Simulation summary

crystal, symmetry, case, theory, remark, result
MnV2ZrO6, R3, "neutral Zr-on-Mn antisite, 40-atom cell", PBEsol, -, total magnetization of the cell 3 μ_B; largest local magnetic moment (spin contribution) 3.934 μ_B
corundum-type gallium sesquioxide, -, "Ti dopant on a Ga site (Ti_{Ga}), sublattice concentration 1/16", r2SCAN+rVV10, "doubtful: the run may have ended in a false, metastable or unconverged electronic or spin state", total magnetization of the cell 0.926 μ_B; largest local magnetic moment (spin contribution) 0.695 μ_B
phenacite-type trigermanium tetranitride, -, "Ag dopant on a Ge site (Ag_{Ge}), dopant: Ag, 5.56%", PBEsol, -, total magnetization of the cell 1 μ_B; largest local magnetic moment (spin contribution) 0.316 μ_B
NiTa2O6, P42/mnm, "In substituting for Ta, 1 in 8", LDA, -, total magnetization of the cell 5.977 μ_B; largest local magnetic moment (spin contribution) 1.477 μ_B
NbSeI3, C2/c, "Sb substituting for Se, 1 in 8", MS-PBEl, -, total magnetization of the cell 1 μ_B; largest local magnetic moment (spin contribution) 0.232 μ_B
Zr₃GeO₈, I4̄2m, "Mo dopant on a Zr site (Mo_{Zr}) (8-fold site), sublattice concentration 1/6", TASK, -, total magnetization of the cell 2.002 μ_B; largest local magnetic moment (spin contribution) 1.813 μ_B
CdS (cadmium monosulfide), R3m, "Bi dopant on a S site (Bi_{S}) (site 3 of 3), sublattice concentration 1/12", r2SCAN, "doubtful: the moment doesn't fit the electron count, so bands are partly filled on this k-mesh", total magnetization of the cell 0.778 μ_B; largest local magnetic moment (spin contribution) 0.248 μ_B
rhombohedral beta-CuCNS, -, "Mo dopant on a Cu site (Mo_{Cu}), sublattice concentration 1/8", MS0, -, total magnetization of the cell 0.999 μ_B; largest local magnetic moment (spin contribution) 0.520 μ_B
AuInCr₄S₈, F4̄3m, "neutral S vacancy (V_{S}) (next to 3 Cr and 1 In), 28-atom supercell", r2SCAN-L, -, total magnetization of the cell 24 μ_B; largest local magnetic moment (spin contribution) 3.021 μ_B
ordered SnGe₁.₅Si₀.₅N₄, R3m, "neutral Ge vacancy (V_{Ge}), 28-atom supercell", PBEsol+SOC, -, total magnetization of the cell 3.975 μ_B; largest local magnetic moment (spin contribution) 0.501 μ_B; largest orbital moment magnitude on any atom 0.002 μ_B
CdP₂ (cadmium diphosphide), Pna2₁, "Ti dopant on a Cd site (Ti_{Cd}), sublattice concentration 1/8", PBEsol+SOC, -, total magnetization of the cell 2 μ_B; largest local magnetic moment (spin contribution) 1.312 μ_B; largest orbital moment magnitude on any atom 0.030 μ_B
2H-moly disulfide, -, "Na dopant on a Mo site (Na_{Mo}), sublattice concentration 1/18", B3LYP, -, total magnetization of the cell 1 μ_B; largest local magnetic moment (spin contribution) 0.161 μ_B
chalcopyrite CuGaSe2, I-42d, "Na substituting for Ga, 1 in 10", PBEsol, doubtful, total magnetization of the cell 0.230 μ_B; largest local magnetic moment (spin contribution) 0.011 μ_B
ordered Cs₀.₅Rb₁.₅ZnSn, Pm, "Al dopant on a Zn site (Al_{Zn}), sublattice concentration 1/8", r2SCAN+D3(BJ)-ATM, -, total magnetization of the cell 1 μ_B; largest local magnetic moment (spin contribution) 0.119 μ_B
In4GaP4As, I-4m2, "neutral In vacancy (next to 4 P), 30-atom cell", LDA, "doubtful: the moment doesn't fit the electron count, so bands are partly filled on this k-mesh", total magnetization of the cell 0.545 μ_B; largest local magnetic moment (spin contribution) 0.176 μ_B
Ba₂HgO₂Br₂, C2/m, "S dopant on a Br site (S_{Br}), sublattice concentration 1/8", PBEsol, -, total magnetization of the cell 1 μ_B; largest local magnetic moment (spin contribution) 0.617 μ_B